Calculated properties

Task: estimate the r²SCAN+U result for CuMnO6Te in #102.
Answer: cell volume per atom 10 A^3/atom

Task: estimate the DFT-r2SCAN result for CsSc2Te2Th in #164.
Answer: density 5.93 g/cm³, decomposition energy (negative if stable) 352 meV per atom, cohesive energy (E_coh) 3.86 eV per atom and D(E_F) 0.79 per eV per atom

Task: estimate the r²SCANh result for O21PbTa3Y8 in #5.
Answer: calculated band gap 1.8 eV

Task: estimate the r²SCAN, with faces that a learned potential relaxed and DFT didn't result for O20Ru8Sr in #113.
Answer: E_f (5 nm NP, from slabs relaxed by MLIP, not DFT) -1.089 eV per atom